formula  symmetry  system  functional  remark  result
tetragonal Zn₂Pd₈Se  P4/mmm, tetragonal  Pd_Se (q = 0), supercell size: 44 atoms  r²SCAN  -  density of states within about 0.4 eV of the Fermi level 0.740 states/eV per atom
trigonal Sn₄S₃Se₂Te₃  P3m1, trigonal  S_Sn (q = 0) (site 1 of 4), supercell size: 36 atoms  r²SCAN+SOC  -  density of states within about 0.4 eV of the Fermi level 0.179 states/eV per atom
monoclinic BiY₃Te₂  C2/m, monoclinic  La_Y (site 2 of 2), 1 of 15 replaced  r²SCAN  -  density of states within about 0.4 eV of the Fermi level 0.460 states/eV per atom
tetragonal Rh₄FeMg₂Ge  P4/mmm, tetragonal  Rh_Mg (q = 0) (site 1 of 2), supercell size: 32 atoms  v2-sregTM  -  density of states within about 0.4 eV of the Fermi level 0.402 states/eV per atom; spin polarisation near the Fermi level -8.41 %; net spin moment of the cell 17.59 μB; largest spin moment on one atom 3.321 μB
trigonal V₃Nb₂HfN₆  P3m1, trigonal  Hf_Nb (q = 0) (site 2 of 2), supercell size: 48 atoms  r²SCAN  -  density of states within about 0.4 eV of the Fermi level 0.364 states/eV per atom
orthorhombic Pt₂MoSi₃  Pmc2₁, orthorhombic  -  PBEsol  -  density of states within about 0.4 eV of the Fermi level 0.221 states/eV per atom
YNbSi  P4/nmm  Ta substituting for Nb, 1 in 8  HSE06  -  density of states within about 0.4 eV of the Fermi level 0.661 states/eV per atom
rhombohedral InNi₈Sc₃  R3m, rhombohedral  V_Ni (q = 0) (site 1 of 4), supercell size: 36 atoms  r²SCAN  -  density of states within about 0.4 eV of the Fermi level 0.785 states/eV per atom
cubic Re₇U₄Si₆  Im3̄m, cubic  V_Si (q = 0), supercell size: 34 atoms  HSE06  -  density of states within about 0.4 eV of the Fermi level 0.576 states/eV per atom
cubic Pd₇Y  Fm3̄m, cubic  V_Y (q = 0), supercell size: 32 atoms  HSE06  doubtful  density of states within about 0.4 eV of the Fermi level 0.794 states/eV per atom
tetragonal In₃MoZr₄  P4/mmm, tetragonal  Hf_Zr (13-fold site), 1 of 16 replaced  r²SCAN  -  density of states within about 0.4 eV of the Fermi level 0.603 states/eV per atom
YNb2Pd9  I4/mmm  neutral Pd vacancy (site 4 of 4), 24-atom cell  rMS-RPBEl  -  density of states within about 0.4 eV of the Fermi level 0.478 states/eV per atom